According to harmonic transition-state theory on r2SCAN+rVV10//rev-vdW-DF2, the reaction cyclo[C(CH(CH3)2)CHCHC(CH3)(O)CHCH]* → cymene* + O* on Ru(10-15) (cymene: p-cymene) (remark: the same calculation in rev-vdW-DF2 missed its lab check on barriers) has a log10 of the forward rate constant in s⁻¹ at 200 °C of 10.3, a log10 of the forward rate constant in s⁻¹ at 300 °C of 10.7, a log10 of the forward rate constant in s⁻¹ at 400 °C of 11.0 and a log10 of the reverse rate constant in s⁻¹ at 300 °C, per site at unit coverages of -2.5.
According to transition-state theory on rev-vdW-DF2//r2SCAN+rVV10, (cyclopentadienyl)tris(dimethylamido)hafnium adsorbed on a full inhibitor layer of butylamine (bound by BuNH2 + OH* → C4H10N* + H2O; 4.2 per nm²), less one molecule per cell, on a-HfO2 (6.7 OH/nm²) (1.19 nm² of surface per supercell) (remark: not checked against measurements; one patch of a glass that a learned potential made; with estimated vibrations) has a common logarithm of k_des in s⁻¹ for the molecularly adsorbed species leaving intact at 150 °C of 11.8.